First-principles data

HSE06 predicts that Ag3F8 in P-1 has a calculated electronic band gap of 2.37 eV.

the learned potential PET-OMATPES, at its own relaxed structure and not DFT's predicts that F12Hg2V3 in R-3m, rhombohedral has a volume after relaxation with a machine learning potential of 25.86 Å³ per atom, a MLFF-predicted E_form after MLFF relaxation of -2.727 eV/atom and a ML-potential decomposition energy (negative if stable, all structures relaxed with the same potential) of 21 meV/atom.

PBE gives β-Ge2Hg3K2S8 an E_f of -0.55 eV/atom.

r2SCAN predicts that Au3Cd3Tb in Fmm2, orthorhombic (remark: 4f moments left out) has a net magnetic moment μ of 0.00 μB per atom.

r2SCAN+U gives iron(II,III) oxide (Fe3O4) in C2/m, monoclinic a calculated electronic band gap of 0.33 eV.

r2SCAN predicts that Fe4Ni5Si3 in Imm2, orthorhombic has a net magnetic moment μ of 1.03 μB per atom.

r2SCAN gives TeTi3 in Pm-3n, cubic a maximum local magnetic moment of 0.32 Bohr magnetons, a net magnetization of 0.23 T, an abs(P(EF)) of 28 % and a magnetic energy difference ΔE = E_other − EFM (lowest-energy other order) of 1 meV per magnetic atom.

r2SCAN+rVV10 predicts that CCl2Ta2 in R-3m, rhombohedral has an E_f of -1.06 eV/atom.

r2SCAN+rVV10 gives Cs2NiO3 in Cmcm a ρ of 4.79 g cm⁻³ and a cohesive energy Ec of 3.77 eV/atom.

HSE06 predicts that CaCsF7Th in Amm2, orthorhombic has a net magnetic moment μ of 0.00 μB per atom.

r2SCAN predicts that AsAuLa in P4/nmm, tetragonal has a V/N of 24.5 Å³ per atom.

r2SCAN predicts that Mn2NH in P4/mmm has a V/N of 8.6 Å³ per atom.

r2SCAN+rVV10 gives U2BiSb in R-3m a ρ of 10.53 g cm⁻³, a decomposition energy (negative if stable) of -15 meV/atom, a cohesive energy Ec of 4.85 eV/atom and a N(EF) of 0.20 per eV per atom.

PBE predicts that sodium sulfate (Na2SO4) in Cmcm, orthorhombic has a net magnetic moment μ of 0.00 μB per atom.

r2SCAN predicts that ruthenium monoboride (RuB) in P63/mmc, hexagonal has an E_f of -0.29 eV/atom.

r2SCAN+U gives CsNiO2 in C2/m, monoclinic a V/N of 21.9 Å³ per atom.